DFT results

Within HSE12, Ca₃Pd₂Au (110) (P4/mmm) (4.9 Å slab) is found to have an electronic DOS in a window of about ±0.2 eV centered on the Fermi energy of 0.374 states/eV per atom.
Within GGA-PBEsol, Mg₂Sc₂Zr (001) (I4/mmm) (11.0 Å slab) is found to have an electronic DOS in a window of about ±0.2 eV centered on the Fermi energy of 1.147 states/eV per atom.
Within GGA-PBEsol, a (110) slab of HfZrAg₂ (about 7 Å thick, with titanium in place of the outermost zirconium) is found to have an electronic DOS in a window of about ±0.2 eV centered on the Fermi energy of 0.827 states/eV per atom, a near-E_F spin polarization of 13.00 % and a maximum site-projected spin moment of 0.956 μB.
TiTaW₂ (F-43m) was studied in HSE12s+SOC, where its electronic DOS in a window of about ±0.2 eV centered on the Fermi energy equals 0.989 states/eV per atom and its ⟨v_F⟩ equals 5.401 10⁵ m/s.
Sr₂Ag₂NiO₂Se₂ (I4/mmm) was studied in PBEsol+SOC, where its electronic DOS in a window of about ±0.2 eV centered on the Fermi energy equals 0.614 states/eV per atom, its maximum site-projected spin moment equals 0.680 μB and its maximum on-site orbital magnetic moment (absolute value) equals 0.120 μB.
Within LDA, SrCa2Al (P4/mmm) is found to have an electronic DOS in a window of about ±0.2 eV centered on the Fermi energy of 0.989 states/eV per atom, a ⟨v_F⟩ of 3.309 10⁵ m/s, a Hill shear modulus of 14.00 GPa, an aggregate Young's modulus Y (VRH) of 35.62 GPa, an elastic stiffness c11 of 43.21 GPa and an elastic stiffness c12 of 12.93 GPa.
Within TM, Pd₃CuZn (001) (Cmcm) (8.1 Å slab) is found to have an electronic DOS in a window of about ±0.2 eV centered on the Fermi energy of 0.475 states/eV per atom.
CaAgGa₄ (110) (C2/m) (5.1 Å slab) was studied in GGA-PBEsol (remark: doubtful), where its electronic DOS in a window of about ±0.2 eV centered on the Fermi energy equals 0.423 states/eV per atom.
ZrNi₂Si₂ (100) (P4/nmm) (7.6 Å slab) was studied in HSE, where its electronic DOS in a window of about ±0.2 eV centered on the Fermi energy equals 0.332 states/eV per atom.
In₂Al (001) (C2/c) (11.1 Å slab) was studied in PBEsol+D3(BJ) (remark: doubtful), where its electronic DOS in a window of about ±0.2 eV centered on the Fermi energy equals 0.499 states/eV per atom.
CaIrP (I4₁md) was studied in r²SCAN, where its electronic DOS in a window of about ±0.2 eV centered on the Fermi energy equals 0.395 states/eV per atom.
Sr₂PdZn (11-20) (R3m) (6.6 Å slab) was studied in HSE, where its electronic DOS in a window of about ±0.2 eV centered on the Fermi energy equals 0.550 states/eV per atom.